When scheelite-type BaMoO4 (001) (space group I41/a, no. 88) is calculated with DFT-r2SCAN, the energy of adsorption of H2O is -0.70 eV.
When tetragonal LaVO4 (101) is calculated with DFT-r2SCAN, the energy of adsorption of H2O is -1.04 eV.
We ran DFT-r2SCAN on Y2Si3O9 (10-10) (space group P63/mcm, no. 193) and found that its energy of adsorption of H2O is -1.05 eV.
We ran DFT-r2SCAN on a (11-1) slab of La2O2(O2) (space group C2/m, no. 12) (remark: with the H2O split) and found that its energy of adsorption of H2O is -0.87 eV.
When a (0001) slab of Sr2La2O5 (strontium lanthanum oxide) (space group R-3m, no. 166) is calculated with DFT-r2SCAN, the energy of adsorption of H2O is -0.54 eV.
When MgZnNiMnTi4O12 (010) (space group P1, no. 1) is calculated with r2SCAN+U, the energy of adsorption of H2O is -1.14 eV.
We ran DFT-r2SCAN on a (001) slab of Ba2Ta2O7 (barium tantalum oxide) (space group Cmcm, no. 63) (remark: with the H2O split) and found that its energy of adsorption of H2O is -2.19 eV.
When SrLa3MgAlO8 (110) (space group Amm2, no. 38) is calculated with DFT-r2SCAN (remark: with the H2O split), the energy of adsorption of H2O is -1.89 eV.